DFT results

(100)-oriented Ti<sub>2</sub>Co<sub>3</sub>Al surface (space group Cmmm), film thickness 8.2 Å / N12 / workfunction: 4.24 eV
(001)-oriented Sn<sub>2</sub>HgBi<sub>2</sub> surface (space group P-1), film thickness 17.2 Å / r2SCAN / workfunction: 4.18 eV
(110)-oriented TaNb<sub>2</sub>Mo<sub>3</sub> surface (space group P4/mmm), film thickness 6.8 Å / r2SCAN+SOC / workfunction: 4.65 eV
(110)-oriented Sn surface (space group Pa-3), film thickness 8.5 Å / PBEsol (remark: doubtful: the cells may differ in a second way, such as a distortion that only some of them made, so their differences needn't come from the stated change) / workfunction: 4.15 eV [experiment: Sn (phase not stated): work function = 4.42 eV (polycrystal, less well substantiated, contact potential difference)]
(100)-oriented Ta<sub>3</sub>W<sub>2</sub>Mo<sub>2</sub> surface (space group P-1), film thickness 8.1 Å / r2SCAN / workfunction: 4.00 eV
(010)-oriented ScInAl<sub>2</sub>N<sub>4</sub> surface (space group C2/m), film thickness 4.6 Å / PBEsol / workfunction: 4.34 eV
(001)-oriented YCu<sub>4</sub> surface (space group I4/mmm), film thickness 6.7 Å / LDA / workfunction: 3.84 eV
(010)-oriented VHf<sub>2</sub>NbC<sub>4</sub> surface (space group C2/m), film thickness 6.3 Å / HSE06 / workfunction: 3.48 eV